Computed values

[LDA] Ni5GeS2 [I4/mmm], Ge(S)^0 center, 32-site supercell, all Δμ = 0 relative to the elemental phases (remark: doubtful: it includes the strain energy of another functional's geometry): ΔE_f = 1.41 eV
[HSE06] Ba8Sr2Ca [P-1], neutral Sr vacancy, 33-atom cell, from the pure elements (remark: doubtful: it includes the strain energy of another functional's geometry): ΔE_f = 0.98 eV
[SCAN+rVV10] Rh3HfB [Pm-3m], V(Rh)^0 center, 35-site supercell, all Δμ = 0 relative to the elemental phases (remark: doubtful: it includes the strain energy of another functional's geometry): ΔE_f = 0.81 eV
[PET-OMat-S (machine-learned potential)] ordered Mg0.25Hg0.75Te [Pmn2_1], Te(Hg)^0 center (site 2 of 2), 32-site supercell, all Δμ = 0 relative to the elemental phases: ΔE_f = 1.36 eV
[r2SCAN] VMo2CrN4 [P3m1], neutral V vacancy, 32-atom cell, from the pure elements (remark: doubtful): ΔE_f = 2.69 eV
[r2SCAN+rVV10] Ga7Fe5Sc [Cm], Sc(Ga)^0 center (next to 5 Fe, 5 Ga and 2 Sc), 26-site supercell, all Δμ = 0 relative to the elemental phases (remark: doubtful: it includes the strain energy of another functional's geometry): ΔE_f = 0.34 eV
[HSE06] Ru5VSc4 [P4/mmm], Sc(Ru)^0 center (site 2 of 3), 40-site supercell, all Δμ = 0 relative to the elemental phases (remark: doubtful: it includes the strain energy of another functional's geometry): ΔE_f = 1.75 eV
[vdW-DF-cx] monoclinic V6C5 [C2/m], neutral C vacancy (site 3 of 3), 33-atom cell, C-rich (remark: doubtful: it includes the strain energy of another functional's geometry): ΔE_f = 1.59 eV